Computed values

Crystal & Symmetry & Method & Result \\
\hline
Sn$_3$MnNa$_2$O$_8$ & No. 160 & r2SCAN meta-GGA & largest e$_{33}$ over all crystal orientations 0.50 C/m²; maximum longitudinal piezoelectric coefficient d$_{33}$ 10.3 pC/N; largest shear piezoelectric strain constant 22.6 pC/N; hydrostatic piezoelectric coefficient d$_h$ 5.0 pC/N; minimum principal strain per unit electric field along the polar axis -0.9 pC/N; maximum e$_{31}$,f 0.74 C/m² \\
LiZnSb & F-43m & r2SCAN meta-GGA & largest e$_{33}$ over all crystal orientations 0.81 C/m²; maximum longitudinal piezoelectric coefficient d$_{33}$ 10.8 pC/N; maximum longitudinal piezoelectric voltage coefficient 62.0 mV m/N; largest shear piezoelectric strain constant 18.7 pC/N; hydrostatic piezoelectric coefficient d$_h$ 0.0 pC/N; highest piezoelectric coupling k² for thickness-longitudinal vibration 4.0 % \\
half-Heusler ZrPdPb & F-43m & r2SCAN meta-GGA & largest e$_{33}$ over all crystal orientations 0.04 C/m²; maximum longitudinal piezoelectric coefficient d$_{33}$ 0.4 pC/N; maximum longitudinal piezoelectric voltage coefficient 1.7 mV m/N; largest shear piezoelectric strain constant 0.6 pC/N; hydrostatic piezoelectric coefficient d$_h$ 0.0 pC/N; highest piezoelectric coupling k² for thickness-longitudinal vibration 0.0 % \\
half-Heusler ScPdSb & F-43m & r2SCAN meta-GGA & largest e$_{33}$ over all crystal orientations 0.18 C/m²; maximum longitudinal piezoelectric coefficient d$_{33}$ 1.5 pC/N; maximum longitudinal piezoelectric voltage coefficient 8.6 mV m/N; largest shear piezoelectric strain constant 2.6 pC/N; hydrostatic piezoelectric coefficient d$_h$ 0.0 pC/N; highest piezoelectric coupling k² for thickness-longitudinal vibration 0.1 % \\